DFT results

At the PET-OMAD-S (machine-learned potential) level, Na4TiP2O9 (Cmme) (+1% uniaxial strain along [001]) shows an elastic strain energy of 0.295 meV/atom and an axial stress under uniaxial loading (tensile positive) of 0.747 GPa. At the rigid-ion Morse (force field) level, SnGeSi₂O₈ (Immm) (+3% shear, axes [001] and [100]) shows an elastic strain energy of -4.757 meV/atom and a τ of -0.934 GPa.